1. monoclinic MgV$_2$I$_6$ (magnesium vanadium iodide) [C2/m]: r²SCAN+U+rVV10 Mg-site V$_{zz}$ -0.043 ×10²¹ V/m², asymmetry parameter η of the Mg EFG tensor 0.44, Mg quadrupolar coupling magnitude 0.207 MHz, highest NQR transition frequency for Mg 0.060 MHz, V-site V$_{zz}$ 0.28 ×10²¹ V/m², asymmetry parameter η of the V EFG tensor 0.08
2. monoclinic ZrTa$_2$Te$_6$ (zirconium tantalum telluride) [C2/m]: r²SCAN+rVV10 unscreened intraband plasma energy 3.41 eV, smallest principal value of unscreened ħω_p 1.66 eV, lowest plasmon energy 17.95 eV, opaque-surface solar absorptance α$_{sol}$ 57 %, VLT (10 nm film) 56 %, width of the energy range where the principal components of Re ε differ in sign 0.00 eV
3. tetragonal NbZnAl$_2$ intermetallic [I$\bar{4}$m2]: r2SCAN meta-GGA Nb-site V$_{zz}$ -5.23 ×10²¹ V/m², asymmetry parameter η of the Nb EFG tensor 0.00, Nb quadrupolar coupling magnitude 40.5 MHz, highest NQR transition frequency for Nb 6.74 MHz, Zn-site V$_{zz}$ -3.63 ×10²¹ V/m², asymmetry parameter η of the Zn EFG tensor 0.00
4. Ba2GaTiS5 [Cmc21]: r²SCAN+rVV10 Pugh ratio (K/G) 1.79, longitudinal acoustic velocity 4.56 km s⁻¹, transverse elastic wave velocity v$_t$ 2.58 km s⁻¹, mean sound speed 2.87 km s⁻¹, Debye temperature θ$_D$ 295 K, lower limit of lattice thermal conductivity 0.65 W/(m K)
5. Mg2HfSnO6 [R3]: r2SCAN meta-GGA bulk elastic modulus 175 GPa
6. CeSbN [P4/nmm]: r2SCAN meta-GGA Bader volume averaged over Ce sites 19.0 Å^3, Bader volume averaged over Sb sites 32.2 Å^3, Bader volume averaged over N sites 14.6 Å^3
7. orthorhombic CsPu$_2$Cl$_5$ (cesium plutonium chloride) [Immm]: r²SCAN+rVV10 volume 28.9 Å^3/atom
8. orthorhombic WRh$_2$Pt intermetallic [Amm2]: r2SCAN meta-GGA real dielectric function ε$_1$(633 nm) 14, ε$_2$ at 633 nm 42